At the r2SCAN+rVV10 level, LuRbGeS3 (P2_1/m, No. 11) shows a hole effective mass along the b axis of 0.42 m0 and a [101] hole mass of 1.5 m0.

At the r2SCAN+rVV10 level, C18H34MnN4O14 (P-1) shows an effective mass of holes at 7° to the b-axis of 27 m0.

According to r2SCAN, CmAsO3 (P2_1/m, No. 11) has a hole mass 2° off the a-axis of 0.85 m0, an effective mass of holes at 2° to the ab-plane normal of 2.4 m0 and a hole effective mass along the b axis of 16 m0.

At the r2SCAN level, Mg2K2RbF7 (I4/mmm, No. 139) shows an effective mass of holes in the a–b plane of 11 m0 and a hole effective mass along [001] of 6.9 m0.

At the r2SCAN+rVV10 level, KLi2I3 (P-4m2) shows an effective mass of holes in the a–b plane of 0.91 m0.

At the r2SCAN+rVV10 level, RhN3H9Cl3 (P2_1/m, No. 11) shows a hole effective mass at 23° from [101] of 3.6 m0, a hole effective mass at 13° from [10−1] of 5.0 m0 and a hole effective mass along the b axis of 7.7 m0.

According to r2SCAN+U+rVV10, Mn3Cs2Cl8 (C2/m, No. 12) has a hole effective mass along [001] of 6.2 m0.

At the r2SCAN level, PtPdAgO4 (Imma, No. 74) shows a hole effective mass along [001] of 3.4 m0, an effective hole mass parallel to a of 4.1 m0 and a hole effective mass along the b axis of 5.1 m0.

According to r2SCAN+rVV10, LaTl2CsBr6 (R3, No. 146) has an effective mass of holes in the a–b plane of 1.4 m0 and a hole effective mass along [001] of 2.2 m0.

At the r2SCAN+U+rVV10 level, MnKBr2F (P4/mmm, No. 123) shows an effective mass of holes in the a–b plane of 6.7 m0 and a hole effective mass along [001] of 2.6 m0.

According to r2SCAN+rVV10, C14H10BrMnN2O3S (P-1) has a hole effective mass at 25° from [11−1] of 11 m0 and a hole effective mass at 15° from [101] of 30 m0.

At the r2SCAN+rVV10 level, NpHgTl2I6 (R3, No. 146) shows an effective mass of holes in the a–b plane of 1.6 m0 and a hole effective mass along [001] of 1.7 m0.